Calculations on Au on Hf's site in monoclinic HfO2 (P21/c) (net spin 0 μB at charge -3 and 1 μB at charge -4) with DD-r2SCAN (remark: it has rearranged away from the named sites; one charge is never the lowest (negative U); such values missed their lab check) yield a vertical photoionization energy (electron release from charge -4) of 2.68 eV.